Computed values

DFT-PBEsol run on cubic cesium zirconium iodide finished: Voigt-Reuss-Hill Poisson ratio ν_VRH = 0.272, longitudinal sound speed in the polycrystalline material = 1.980 km/s, transverse sound velocity vt of the polycrystalline aggregate = 1.108 km/s, Debye characteristic temperature from elastic data = 105.1 K
TPSS run on zinc-blende AlP (space group F-43m) finished: Voigt-Reuss-Hill Poisson ratio ν_VRH = 0.263, theoretical Vickers hardness (Hv, empirical model) = 7.290 GPa, longitudinal sound speed in the polycrystalline material = 8.037 km/s, transverse sound velocity vt of the polycrystalline aggregate = 4.557 km/s, Debye characteristic temperature from elastic data = 549.4 K; vs lab value: Vickers hardness 9.4 GPa (zincblende), Debye temperature 687 K (300 K)